Computed values

At the r²SCAN level, ThSmN₂ (R3̄m) shows an intrinsic coherence length ξ_0 from r²SCAN of 830 nm, a clean-limit London penetration depth (r2SCAN) of 46 nm, an electron–phonon coupling constant times mean square phonon energy in r2SCAN of 503 meV², a r2SCAN logarithmically averaged phonon energy ħω_log of 27.5 meV and a B_c(0 K) of 7 mT.
At the r²SCAN level, Ti₄SiN₂ (Cmcm) shows an intrinsic coherence length ξ_0 from r²SCAN of 483 nm, a clean-limit London penetration depth (r2SCAN) of 77 nm, an electron–phonon coupling constant times mean square phonon energy in r2SCAN of 600 meV² and an ω_log of 31.2 meV.
According to r²SCAN, AlZr₃O (Cmcm) has an intrinsic coherence length ξ_0 from r²SCAN of 897 nm, a clean-limit London penetration depth (r2SCAN) of 65 nm, an electron–phonon coupling constant times mean square phonon energy in r2SCAN of 276 meV², a r2SCAN logarithmically averaged phonon energy ħω_log of 20.7 meV and a depairing critical current density in the clean limit of 2.67 MA/cm².
At the r²SCAN level, Pd₅Si₂ (C2/c) shows an intrinsic coherence length ξ_0 from r²SCAN of 4069 nm, a clean-limit London penetration depth (r2SCAN) of 60 nm, an electron–phonon coupling constant times mean square phonon energy in r2SCAN of 116 meV² and an ω_log of 9.9 meV.
According to r²SCAN, DyCu4Zn2 (I4/mmm) has an intrinsic coherence length ξ_0 from r²SCAN of 2117 nm, a clean-limit London penetration depth (r2SCAN) of 41 nm, a λ⟨ω²⟩ of 94.9 meV² and a r2SCAN logarithmically averaged phonon energy ħω_log of 12.8 meV.
According to r²SCAN, ZnHf₂ (I4/mmm) has an intrinsic coherence length ξ_0 from r²SCAN of 752 nm, a clean-limit London penetration depth (r2SCAN) of 55 nm, an electron–phonon coupling constant times mean square phonon energy in r2SCAN of 89 meV² and a r2SCAN logarithmically averaged phonon energy ħω_log of 11.6 meV.
At the r²SCAN level, Zr4ZnGa3 (Pmm2) shows an intrinsic coherence length ξ_0 from r²SCAN of 1255 nm, a clean-limit London penetration depth (r2SCAN) of 62 nm, an electron–phonon coupling constant times mean square phonon energy in r2SCAN of 116 meV² and an ω_log of 13.9 meV.
At the r²SCAN level, AlCo₃Zr₃ (Cmcm) shows an intrinsic coherence length ξ_0 from r²SCAN of 379 nm, an intrinsic London penetration depth of 71 nm, an electron–phonon coupling constant times mean square phonon energy in r2SCAN of 169 meV² and a r2SCAN logarithmically averaged phonon energy ħω_log of 16.2 meV.
According to r²SCAN, HfZr3 (P63/mmc) has an intrinsic coherence length ξ_0 from r²SCAN of 685 nm, a clean-limit London penetration depth (r2SCAN) of 60 nm, an electron–phonon coupling constant times mean square phonon energy in r2SCAN of 97 meV² and a r2SCAN logarithmically averaged phonon energy ħω_log of 12.3 meV.
According to r²SCAN, Zr₅O₂N₅ (C2/m) has an intrinsic coherence length ξ_0 from r²SCAN of 856 nm, a clean-limit London penetration depth (r2SCAN) of 83 nm, an electron–phonon coupling constant times mean square phonon energy in r2SCAN of 879 meV² and a r2SCAN logarithmically averaged phonon energy ħω_log of 34.4 meV.
According to r²SCAN, Ga₃PdDy₂ (Cm) has an intrinsic coherence length ξ_0 from r²SCAN of 1263 nm, an intrinsic London penetration depth of 68 nm, an electron–phonon coupling constant times mean square phonon energy in r2SCAN of 81 meV² and a r2SCAN logarithmically averaged phonon energy ħω_log of 11.7 meV.
At the r²SCAN level, Tm2RuZn3 (R-3m) shows an intrinsic coherence length ξ_0 from r²SCAN of 1773 nm, a clean-limit London penetration depth (r2SCAN) of 49 nm, an electron–phonon coupling constant times mean square phonon energy in r2SCAN of 80 meV² and a r2SCAN logarithmically averaged phonon energy ħω_log of 11.8 meV.